DFT results

We ran DFT (r2SCAN) on the Cl-S complex formed by replacing two Mo atoms with one Cl and one S in Mo (molybdenum) (Im-3m, cubic) (supercell, N_sites = 108) (remark: this method missed its lab check on indium's pairs in Cu and Ag; the two sharing one site, which wasn't tried, may be lower) and found that its binding energy (of the most stable configuration found, positive if they attract) is 0.960 eV.